Formula; Symmetry; System; Functional; Remark; Result
3C-SiC; No. 216; W_C, charge state +4, off-site W (interstitial–vacancy-like), free-carrier scattering neglected, defect concentration 1×10²⁰ cm⁻³; r²SCAN + T-matrix and Boltzmann transport; "this method missed its lab check on dopants that give free carriers; may not be converged in the phonon mesh"; lattice thermal conductivity at 300 K (with only the defect's mass change) 168 W/(m K)
α-Al2O3; R-3c; Sr on Al's site, charge -1, Sr relaxed off the site, no free-carrier scattering, averaged over directions; r²SCAN + T-matrix and Boltzmann transport; "this method missed its lab check on dopants that give free carriers; the defect's scattering is probably a little low"; "lattice thermal conductivity at 300 K (1e17 defects/cm³) 39.5 W/(m K); lattice thermal conductivity at 300 K (1e18 defects/cm³) 39.2 W/(m K); lattice thermal conductivity at 300 K (1e19 defects/cm³) 37.2 W/(m K); lattice thermal conductivity at 300 K (1e20 defects/cm³) 27.8 W/(m K); lattice thermal conductivity at 300 K (1e21 defects/cm³) 13.5 W/(m K)"